Calculated properties

At the HSE06+D3 level, a sheet of PtOF2 [Pca21] (2 layers) shows a calculated band gap of 2.42 eV. At the PBEsol level, NiRuTi2Sb2(110) [I-42d] (10.6 Å thick film) (remark: doubtful: the gap is so narrow that the bands may be crossed or inverted) shows a calculated band gap of 0.13 eV. According to HSE06, the (001) surface of LiPF6 [Fm-3m] (14.6 Å film) has a calculated band gap of 10.11 eV. According to TM, TaTi3N [Pm-3m] has a calculated band gap of 0.00 eV. At the PBEsol level, Pd2Co3Fe(10-10) [P-3m1] (6.8 Å thick film) shows a calculated band gap of 0.00 eV. At the mBEEF level, W3PN2 [P-62c] shows a calculated band gap of 0.00 eV. At the TASK level, AgYS2 [C2] shows a calculated band gap of 2.21 eV. At the LDA level, the (001) surface of YScN2 [I41/amd] (13.9 Å film) shows a calculated band gap of 0.00 eV. According to HSE06, a (010) film of Ag6Au2Sb (approximately 13 Å thick, indexed in the ordered unit cell, with Hg on the outermost Ag sites) has a calculated band gap of 0.00 eV. According to r2SCAN, IrSrSi2Ge [Fmm2] has a calculated band gap of 0.00 eV. According to HSE06, PdAgZn2 [P4/mmm] has a calculated band gap of 0.00 eV. According to HSE06, KBr [R3m] has a calculated band gap of 5.37 eV. In the lab, KBr (phase not stated) shows a band gap of 7.4 eV (from Wannier series limit, n=1 and 2 lines, optical exciton series).